Calculated properties

* CaPt<sub>2</sub>BP (I4mm): HSE06 formation enthalpy -0.70 eV/atom
* Y2PtAg (Fm-3m): r²SCAN elastic stiffness coefficient c<sub>44</sub> 33.42 GPa, Poisson's ratio (Hill) 0.346, polycrystalline longitudinal elastic wave velocity v<sub>l</sub> 3.964 km s⁻¹, polycrystalline shear wave velocity 1.924 km s⁻¹, Debye characteristic temperature from elastic data 229.0 K
* L12 Pd3Sn (Pm-3m), +1% biaxial strain in the (110) plane: MACE-MPA-0 (machine-learned potential) strain-induced change in total energy 2.479 meV per atom, mean in-plane normal stress in the tension-positive convention 2.369 GPa
* Ag2Al (C2/c), on the lattice of Ag2In: PBEsol total EPC strength λ 0.554, electronic mean free path at T = 300 K 9.101 nm
* AgCs<sub>2</sub>GaF<sub>6</sub> (P-3m1), constrained to the AgTl<sub>2</sub>GaF<sub>6</sub> lattice: r²SCAN (remark: without LO-TO splitting) highest-frequency Γ mode without LO–TO splitting 505 cm-1
* Y<sub>10</sub>PN (P2/m), +3% (001) biaxial strain: PET-OMat-S (machine-learned potential) lowest zone-centre optic mode frequency (negative when imaginary) 36.29 cm-1
* Ca<sub>3</sub>AlAsO<sub>3</sub> (P6<sub>3</sub>/mmc): r²SCAN (remark: without LO-TO splitting) highest-frequency Γ mode without LO–TO splitting 986 cm-1
* VNiSi (C2/m), constrained to the TaNiSi lattice: HSE03 DOS near E<sub>F</sub> (about ±0.2 eV) 0.566 states/eV per atom
* Li2SrO2 (P-3m1): PBEsol+D3 lowest zone-centre optic mode frequency (negative when imaginary) 209.0 cm-1
* CaInCl<sub>3</sub> (Cmcm), constrained to the CaInBr<sub>3</sub> lattice: GW (G₀W₀@r2SCAN) calculated band gap E<sub>g</sub> 5.61 eV
* chalcopyrite CuBSe<sub>2</sub>, under uniaxial strain of -1.5% in the [001] direction: r²SCAN lowest zone-centre optic mode frequency (negative when imaginary) 75.14 cm-1, average lattice thermal conductivity at 300 K 6.869 W/m·K, in-plane (⊥ c) lattice thermal conductivity at 300 K 6.548 W/m·K, c-axis phonon thermal conductivity κ<sub>ph</sub> at T = 300 K 7.512 W/m·K, mean phonon thermal conductivity κ<sub>ph</sub> at 300 K, excluding phonon-isotope scattering 7.117 W/m·K
* FePtNi<sub>10</sub> (C2/m), under uniaxial strain of -2.4% in the [010] direction: LDA magnetic moment per atom 0.76 μB per atom